Calculated properties

Compound & Case & Method & Remark & Result \\
\hline
Pca2₁ Hf$_{0.5}$Zr$_{0.5}$O$_2$ with 6.25% Si on the cation sites & 0 GPa, Hf$_{15}$Zr$_{15}$Si$_2$O$_{64}$ quasirandom supercell, single configuration & r2SCAN meta-GGA & - & mean static permittivity (at fixed strain) 26.2; static permittivity along the long axis a (at fixed strain) 19.3; static permittivity along b (at fixed strain) 28.8; static permittivity along the polar axis c (at fixed strain) 30.4 \\
Mg-doped monoclinic Hf$_{0.5}$Zr$_{0.5}$O$_2$ (P21/c) with Mg on 6.25% of cation sites and charge-compensating vacancies on 3.12% of O sites & coherent with the (001) plane of the polar phase at -2% biaxial strain, in its own most stable orientation, one SQS supercell (Hf$_{15}$Zr$_{15}$Mg$_2$O$_{62}$) & r²SCAN+rVV10 & not checked against measurements & mean static permittivity (at fixed strain) 17.2; static permittivity normal to the film (at fixed strain, with its long axis along the film's normal and its twofold axis in the film's plane) 15.4; mean optical permittivity 4.61; lowest principal static permittivity (at fixed strain) 15.3; middle principal static permittivity (at fixed strain) 18.0; highest principal static permittivity (at fixed strain) 18.4 \\
polar orthorhombic (Pca21) Hf0.5Zr0.5O2 with Lu on 6.25% of the cation sites and compensating vacancies on 1.56% of the O sites & stress-free, one quasi-random Hf15Zr15Lu2O63 cell & DFT (PBEsol) & - & mean static permittivity (at fixed strain) 23.9; static permittivity along the long axis a (at fixed strain) 20.9; static permittivity along b (at fixed strain) 25.7; static permittivity along the polar axis c (at fixed strain) 25.0 \\
calcium-doped tetragonal ZrO$_2$ (space group P42/nmc) with Ca on 3.12% of its cation sites and compensating vacancies on 1.56% of its O sites & coherent with the (111) plane of the polar phase at +2% biaxial strain, in its own most stable orientation, one SQS supercell (Zr$_{31}$CaO$_{63}$) & r2SCAN meta-GGA & the same calculation in r2SCAN+rVV10 missed its lab check; the tetragonal cell is distorted, and is tetragonal only on average & mean static permittivity (at fixed strain) 44.8; static permittivity normal to the film (at fixed strain, with its fourfold axis at about 55° to the film's normal) 30.6; lowest principal static permittivity (at fixed strain) 21.2; middle principal static permittivity (at fixed strain) 36.4; highest principal static permittivity (at fixed strain) 76.9 \\
polar orthorhombic (Pca21) HfO2 with Y on 6.25% of the cation sites and F on 3.12% of the anion sites & stress-free, one quasi-random Hf30Y2O62F2 cell & r2SCAN meta-GGA & - & mean static permittivity (at fixed strain) 21.3; static permittivity along the long axis a (at fixed strain) 18.8; static permittivity along b (at fixed strain) 22.9; static permittivity along the polar axis c (at fixed strain) 22.1 \\
Al-doped monoclinic ZrO$_2$ (P21/c) with Al on 6.25% of cation sites and charge-compensating vacancies on 1.56% of O sites & coherent with the (111) plane of the polar phase at +2% biaxial strain, in its own most stable orientation, one SQS supercell (Zr$_{30}$Al$_2$O$_{63}$) & DFT-LDA & not checked against measurements & mean static permittivity (at fixed strain) 21.1; static permittivity normal to the film (at fixed strain, with its long axis at about 55° to the film's normal, its twofold axis at about 55° to the film's normal and the normal within its obtuse angle) 20.6; mean optical permittivity 5.35; lowest principal static permittivity (at fixed strain) 18.0; middle principal static permittivity (at fixed strain) 21.6; highest principal static permittivity (at fixed strain) 23.7 \\
tetragonal (P42/nmc) ZrO2 with La on 12.5% of the cation sites and compensating vacancies on 3.12% of the O sites, with the dopants filling adjacent cation planes in turn, normal to the polar phase's a axis & stress-free, Zr28La4O62 cell & HSE06 hybrid DFT & the same calculation in r2SCAN+rVV10 missed its lab check; the tetragonal cell is distorted, and is tetragonal only on average; the cell is held, and may deform if free; functionals disagree widely & mean static permittivity (at fixed strain) 47.1; lowest principal static permittivity (at fixed strain) 29.7; middle principal static permittivity (at fixed strain) 35.4; highest principal static permittivity (at fixed strain) 76.2 \\
tetragonal (P42/nmc) ZrO2 with Ce on 12.5% of the cation sites & clamped to the polar phase's (001) plane at +2% biaxial strain, in its own lowest orientation, one quasi-random Zr28Ce4O64 cell & DFT (PBEsol) & the same calculation in r2SCAN+rVV10 missed its lab check; the tetragonal cell is distorted, and is tetragonal only on average & mean static permittivity (at fixed strain) 21.3; static permittivity normal to the film (at fixed strain, with its fourfold axis in the film's plane) 22.8; lowest principal static permittivity (at fixed strain) 17.4; middle principal static permittivity (at fixed strain) 22.9; highest principal static permittivity (at fixed strain) 23.6 \\
perovskite compound BaZrO$_3$ & monodomain P$\bar{1}$ phase under (111) epitaxial strain of -2%, referred to pseudocubic axes a ≤ b ≤ c, fixed-strain response at 0 K & r²SCAN+rVV10 with PBEsol's Born charges and ε∞ & not checked against measurements; its symmetry isn't settled & mean static permittivity 40.1; static permittivity normal to the film 44.8; static permittivity along a 40.7; static permittivity along b 40.1; static permittivity along c 39.7 \\
tetragonal (P42/nmc) HfO2 with Al on 6.25% of the cation sites and Nb on 6.25% of the cation sites & clamped to the polar phase's (001) plane at 0% biaxial strain, in its own lowest orientation, one quasi-random Hf28Al2Nb2O64 cell & r2SCAN meta-GGA & the same calculation in r2SCAN+rVV10 missed its lab check; the tetragonal cell is distorted, and is tetragonal only on average & mean static permittivity (at fixed strain) 23.6; static permittivity normal to the film (at fixed strain, with its fourfold axis in the film's plane) 28.3; lowest principal static permittivity (at fixed strain) 16.3; middle principal static permittivity (at fixed strain) 25.7; highest principal static permittivity (at fixed strain) 28.7 \\
polar Pca2₁ ZrO$_2$ containing Sb on 12.5% of cation sites together with compensating O-site vacancies on 3.12% of O sites & 0 GPa, Zr$_{28}$Sb$_4$O$_{62}$ quasirandom supercell, single configuration & DFT-LDA & - & mean static permittivity (at fixed strain) 27.9; static permittivity along the long axis a (at fixed strain) 23.6; static permittivity along b (at fixed strain) 29.3; static permittivity along the polar axis c (at fixed strain) 30.9 \\
monoclinic (P21/c) Hf0.5Zr0.5O2 with Er on 6.25% of the cation sites and compensating vacancies on 1.56% of the O sites & clamped to the polar phase's (111) plane at +2% biaxial strain, in its own lowest orientation, one quasi-random Hf15Zr15Er2O63 cell & DFT (PBEsol) & not checked against measurements & mean static permittivity (at fixed strain) 20.1; static permittivity normal to the film (at fixed strain, with its long axis at about 55° to the film's normal, its twofold axis at about 55° to the film's normal and the normal within its obtuse angle) 20.5; mean optical permittivity 5.20; lowest principal static permittivity (at fixed strain) 17.0; middle principal static permittivity (at fixed strain) 21.4; highest principal static permittivity (at fixed strain) 21.9 \\
Yb-doped monoclinic HfO$_2$ (P21/c) with Yb on 12.5% of cation sites and charge-compensating vacancies on 3.12% of O sites & 0 GPa, Hf$_{28}$Yb$_4$O$_{62}$ quasirandom supercell, single configuration & HSE06 hybrid DFT & - & mean static permittivity (at fixed strain) 16.3; lowest principal static permittivity (at fixed strain) 14.1; middle principal static permittivity (at fixed strain) 16.7; highest principal static permittivity (at fixed strain) 18.1 \\
anatase TiO2 with 4 In for Ti and 4 Ta for Ti in 8 formula units & lowest arrangement found, stress-free, space group P2/c, the ideal anatase cell's axes a ≤ b, single domain at 0 K and fixed strain & DFT-LDA & the same calculation in r2SCAN+rVV10 missed its lab check & mean static permittivity 11.7; static permittivity along a 12.1; static permittivity along b 12.1; static permittivity along c 11.0 \\
nitrogen-doped HfO$_2$, monoclinic P21/c polymorph, 9.38% anion-site substitution, 4.69% of O sites vacant as compensation & unstrained Hf$_{32}$O$_{55}$N$_6$ supercell & HSE06 hybrid DFT & - & mean static permittivity (at fixed strain) 18.1; lowest principal static permittivity (at fixed strain) 16.1; middle principal static permittivity (at fixed strain) 18.4; highest principal static permittivity (at fixed strain) 19.6 \\
anatase TiO$_2$ co-doped with 1 In and 1 P on Ti sites per 8 formula units & lowest-energy ordering found, stress-free Cm structure, ideal anatase setting with a ≤ b, clamped single-domain response at 0 K & DFT-LDA & the same calculation in r2SCAN+rVV10 missed its lab check & mean static permittivity 26.4; static permittivity along a 34.1; static permittivity along b 28.2; static permittivity along c 17.0 \\
tetragonal polymorph of Hf$_{0.5}$Zr$_{0.5}$O$_2$ (P42/nmc) with 9.38% of its cation sites taken by Y and 9.38% by P & 0 GPa, Hf$_{13}$Zr$_{13}$Y$_3$P$_3$O$_{64}$ quasirandom supercell, single configuration & DFT (PBEsol) & the same calculation in r2SCAN+rVV10 missed its lab check; the tetragonal cell is distorted, and is tetragonal only on average & mean static permittivity (at fixed strain) 34.9; lowest principal static permittivity (at fixed strain) 24.9; middle principal static permittivity (at fixed strain) 32.1; highest principal static permittivity (at fixed strain) 47.6 \\
monoclinic (P21/c) HfO2 with uncompensated vacancies on 4.69% of the O sites & stress-free, Hf32O61 cell & HSE06 hybrid DFT & not checked against measurements & mean static permittivity (at fixed strain) 17.2; mean optical permittivity 4.77; lowest principal static permittivity (at fixed strain) 14.3; middle principal static permittivity (at fixed strain) 17.6; highest principal static permittivity (at fixed strain) 19.6 \\
monoclinic (P21/c) HfO2 with Nd on 18.8% of the cation sites and compensating vacancies on 4.69% of the O sites & stress-free, one quasi-random Hf26Nd6O61 cell & HSE06 hybrid DFT & - & mean static permittivity (at fixed strain) 17.9; lowest principal static permittivity (at fixed strain) 15.9; middle principal static permittivity (at fixed strain) 18.0; highest principal static permittivity (at fixed strain) 19.9 \\
tetragonal (P42/nmc) HfO2 with Mg on 3.12% of the cation sites and compensating vacancies on 1.56% of the O sites & clamped to the polar phase's (001) plane at 0% biaxial strain, in its own lowest orientation, one quasi-random Hf31MgO63 cell & r2SCAN meta-GGA & the same calculation in r2SCAN+rVV10 missed its lab check; the tetragonal cell is distorted, and is tetragonal only on average & mean static permittivity (at fixed strain) 27.1; static permittivity normal to the film (at fixed strain, with its fourfold axis in the film's plane) 32.8; lowest principal static permittivity (at fixed strain) 19.8; middle principal static permittivity (at fixed strain) 27.2; highest principal static permittivity (at fixed strain) 34.3 \\
anatase-type TiO$_2$ containing 1 oxygen vacancy and 2 Ti-site Y for every 16 formula units & minimum-energy configuration among those examined, no residual stress, sp. gr. P1, anatase parent-cell axes (a ≤ b), monodomain at constant strain and 0 K & DFT (PBEsol) & the same calculation in r2SCAN+rVV10 missed its lab check; the anatase cell is probably only metastable; functionals disagree on whether it's polar; the cell is polar, so this may be a frozen ferroelectric's response & mean static permittivity 42.6; static permittivity along a 54.4; static permittivity along b 46.6; static permittivity along c 26.8 \\
polar orthorhombic (Pca21) Hf0.5Zr0.5O2 with La on 18.8% of the cation sites and compensating vacancies on 4.69% of the O sites & stress-free, one quasi-random Hf13Zr13La6O61 cell & DFT-LDA & - & mean static permittivity (at fixed strain) 25.0; static permittivity along the long axis a (at fixed strain) 24.2; static permittivity along b (at fixed strain) 25.2; static permittivity along the polar axis c (at fixed strain) 25.7 \\
Pca2₁ ZrO$_2$ with 6.25% Ti on the cation sites & (111) film, ε$_{xx}$ = ε$_{yy}$ = 0%, single SQS cell (Zr$_{30}$Ti$_2$O$_{64}$) & DFT (PBEsol) & not checked against measurements & mean static permittivity (at fixed strain) 29.0; static permittivity normal to the film (at fixed strain) 28.5; mean optical permittivity 5.65; static permittivity along the long axis a (at fixed strain) 24.3; static permittivity along b (at fixed strain) 31.9; static permittivity along the polar axis c (at fixed strain) 30.6 \\
tetragonal (P42/nmc) ZrO2 & clamped to the polar phase's (101) plane at 0% biaxial strain, in its own lowest orientation & DFT-LDA & the same calculation in r2SCAN+rVV10 missed its lab check & mean static permittivity (at fixed strain) 40.3; static permittivity normal to the film (at fixed strain, with its fourfold axis at about 45° to the film's normal) 34.8; lowest principal static permittivity (at fixed strain) 20.0; middle principal static permittivity (at fixed strain) 49.4; highest principal static permittivity (at fixed strain) 51.4 \\